Computed values

Task: estimate the DFT (r2SCAN) result for S substituting for Al at the metastable form of the coincidence interface of Al3Sc(111) with N-terminated wurtzite AlN(000-1) (solute on an Al site 2.9 Å from the interface, one per 1.16 nm², 4:13 cell match, 13.9° rotation, AlN strain 3.2% and 3.2%) (remark: not checked against measurements; an idealized interface, with no sites tried inside the AlN; the clean interface may be only metastable; the solute relaxes over 1 Å off that site).
Answer: segregation energy from a substitutional site in bulk Al3Sc (negative if bound) -1.90 eV